Simulation summary

| crystal | system | functional | remark | result |
|---|---|---|---|---|
| corundum (aluminum(III) oxide) | Zr–C defect pair (Zr<sub>Al</sub>–C<sub>O</sub>), charge -1, C1 symmetry, atom: the defect's C, with 3 Al and 1 Zr as neighbours | DFT-r2SCAN | - | on-site force constant along the stiffest axis (all other atoms fixed) 42.4 eV/Å²; on-site force constant along the intermediate principal axis (all other atoms fixed) 30.2 eV/Å²; on-site force constant along the softest direction (all other atoms fixed) 15.9 eV/Å² |
| gas-phase dissociative electron attachment e⁻ + Ta(NtBu)(NMe2)3 → Ta(NMe2)3 + NtBu⁻ | - | B2GP-PLYP-D3(BJ)//ωB97X-D3(BJ) | not checked against measurements | thermodynamic threshold energy at 0 K 6.18 eV |
| orthorhombic Pca2_1 ZrO<sub>2</sub> with Y and Ce on 6.25% and 3.12% of the cation sites and compensating V_O on 1.56% of the O sites | stress-free, one Zr<sub>29</sub>Y<sub>2</sub>CeO<sub>63</sub> SQS, monodomain, 1 = long axis, 3 = polarization direction with fluorite as the nonpolar reference | r²SCAN+rVV10 | not checked against measurements | piezoelectric coefficient d<sub>33</sub> -2.5 pm/V; piezoelectric coefficient d<sub>31</sub> -1.0 pm/V; piezoelectric coefficient d<sub>32</sub> -3.6 pm/V; piezoelectric coefficient d<sub>15</sub> -1.6 pm/V; piezoelectric coefficient d<sub>24</sub> 9.2 pm/V; thin-film piezoelectric coefficient d33,f along c, substrate-clamped -4.03 pm/V |
| Pca2_1 ZrO<sub>2</sub>:Sc with 6.25% Sc on the cation sublattice and 1.56% compensating plus 1.56% uncompensated V_O on the O sublattice | σ = 0, single SQS configuration, Zr<sub>30</sub>Sc<sub>2</sub>O<sub>62</sub> | r²SCAN+rVV10 | not checked against measurements | mean static dielectric constant at fixed strain 25.2; ε<sub>∞</sub> (mean) 5.21; clamped static relative permittivity along a (long axis) 21.2; κ along b (static, fixed strain) 26.3; static dielectric constant parallel to the polarization axis c at constant strain 28.3 |